Calculated properties

* FePt5 (space group Cmmm): DFT (r2SCAN) abs(m_spin) on Fe (SOC) 3.54 μ_B, abs(m_spin) on Pt (SOC) 0.33 μ_B, total spin mag. moment incl. SO coupling 5.07 μB per formula unit
* LaFeAl9 (space group P63/mmc): DFT (r2SCAN) nearest-neighbour bond length d(Fe–Al) 2.45 Å, nearest-neighbour bond length d(La–Al) 3.27 Å
* BaCa2Zn2Sn2 (space group R-3m): DFT (r2SCAN) average Bader volume per Ba atom 32.4 Å3, average Bader volume per Ca atom 14.6 Å3, average Bader volume per Zn atom 24.6 Å3, average Bader volume per Sn atom 44.1 Å3
* Na2LiCeBr6 (space group P21/c): r2SCAN+U shifted to the HSE06 gap refractive index in the long-wavelength limit 1.69, ε_inf 2.86, 589 nm refractive index 1.71, birefringence in the long-wavelength limit 0.008, birefringence at 589 nm 0.009, Abbe value 49
* ZrMnAs2 (space group P4/nmm): r2SCAN + SOC magnetic polarization J (spin only) 0.58 T
* Nb3Rh2Ir3 (space group Pmmm): DFT (r2SCAN) unscreened free-carrier plasma energy ħω_p 5.00 eV, smallest eigenvalue of the unscreened plasma frequency tensor 4.23 eV, solar absorptance of an opaque sample 37 %, daylight transmission at 10 nm thickness 11 %, hyperbolic window width 0.00 eV, average interband ε₂ between 800 and 2500 nm 44
* quadruple perovskite YCu3Fe4O12 (space group Im-3): r2SCAN+U electron DOS mass m_de 28 m₀, electron effective density of states (Nc) at room temperature 3.8e+21 per cm³, separation between the lowest conduction band and the next one of the same spin 0.00 eV, hole effective mass 2.3 m₀, valence band DOS mass 4.7 m₀, effective density of states for holes at room temperature 2.6e+20 per cm³
* Sr8Bi2Sb3 (space group Cmmm): r2SCAN+rVV10 heat of formation -1.08 eV/atom
* CoNi (space group R-3m): DFT (r2SCAN) stiffness coefficient c11 403 GPa, stiffness coefficient c12 156 GPa, stiffness coefficient c13 113 GPa, stiffness coefficient c33 430 GPa, stiffness coefficient c44 91.0 GPa, stiffness coefficient c14 42.8 GPa
* Hf3NiIr2ZnGa2 (space group Amm2): DFT (r2SCAN) free-carrier plasma frequency 2.70 eV, square root of the mean-square Fermi velocity 2.60 ×10⁵ m/s, ρ_0 × λ 19.8 ×10⁻¹⁶ Ω m², minimum unscreened plasma frequency 1.93 eV, highest plasma frequency ω_p in any direction 3.59 eV, ρ × λ (best axis) 11.5 ×10⁻¹⁶ Ω m²
* Pu2Ti2O7 (space group C2/m): DFT (r2SCAN) net spin moment 0.00 μ_B/atom
* Fr2CrCl5·4H2O (space group C2/c): r2SCAN+U electric field gradient (EFG) V_zz at francium nuclei -3.83 ×10²¹ V/m², η of the EFG at Fr 0.45, electric field gradient (EFG) V_zz at chromium nuclei 0.98 ×10²¹ V/m², η of the EFG at Cr 0.80, absolute value of the nuclear quadrupole coupling constant of chromium 3.55 MHz, max. NQR freq. (Cr) 1.96 MHz